Computed values

| compound | case | functional | remark | result |
|---|---|---|---|---|
| TiN(111), with a full layer of NH in the places of the next N | Ga atom (in C2H6Ga; bonded to 2 C, and to 2 N of the surface) of the adsorbed product of the step N-H* + GaMe3 → N-GaMe2* + CH4, coverage 1.08 per nm² | r²SCAN ΔSCF on r²SCAN+rVV10 geometries | not checked against measurements; an idealized termination; the product may have lower forms; the hole is probably overscreened in this small cell | work-function-corrected Ga 2p3/2 core-level shift relative to Ga bonded to 3 C in gaseous GaMe3 (adsorbate-free surface Φ added) -3.60 eV; final-state (screening) part of the Ga 2p3/2 shift (relative to Ga bonded to 3 C in gaseous GaMe3, after adding the adsorbate-free surface's work function) -2.23 eV |
| hydroxyl-terminated beta-Ga₂O₃ (010) surface carrying 5.8 OH/nm² at terminal sites and 5.8 OH/nm² at bridging sites | surface Ga atom (bonded to 5 O, and to O of the adsorbate; 1.8 Å below the adsorbate-free surface's top heavy atom) beside the adsorbed product of the step O-GaMe2* + O3 → O-GaMe(OOOMe)* (earlier: GaMe3 binds at O-H and loses Me as CH4), coverage 0.73 per nm² | r²SCAN ΔSCF on r²SCAN+rVV10 geometries | its lab check passed, but had no case like this; the product may have lower forms | Ga 2p3/2 CLS relative to the substrate component -0.18 eV; initial-state contribution to the Ga 2p3/2 core-level shift relative to the substrate peak -0.35 eV; final-state relaxation term in BE(Ga 2p3/2) − BE(substrate Ga 2p3/2) 0.17 eV |
| amorphous InGaZnO₄ surface with OH at an areal density of 6.9 nm⁻² | surface Ga atom (bonded to 3 O, and to N of the adsorbate; 1.1 Å below the adsorbate-free surface's top heavy atom) beside intact adsorbed SiH2(NHtBu)2, coverage 0.43 per nm² | HSE06 ΔSCF on r²SCAN+rVV10 geometries | its lab check passed, but had no case like this; one small patch, and a learned potential made the glass; the surface is metastable, as it has a lower form; a bond of the surface opens | Ga 2p3/2 CLS relative to the substrate component 0.55 eV |
| hydroxylated wurtzite ZnO(0001), with 5.6 bridging OH per nm² | Ga atom (in CH3Ga; bonded to C, and to 3 O of the surface) of the adsorbed product of the step O-H* + O-GaMe2* → (O)2GaMe* + CH4 (earlier: GaMe3 binds at O-H and loses Me as CH4), coverage 0.92 per nm² | r²SCAN ΔSCF on r²SCAN+rVV10 geometries | not checked against measurements; the slab has an unscreened polarization field; the product may have lower forms | Ga 2p3/2 binding energy shift relative to Ga bonded to 3 C in gas-phase trimethylgallium -3.26 eV; initial-state term of the Ga 2p3/2 BE shift, ref. Ga bonded to 3 C in gaseous GaMe3 -2.16 eV; final-state relaxation contribution to the Ga 2p3/2 XPS shift relative to Ga bonded to 3 C in the gas-phase GaMe3 molecule -1.10 eV |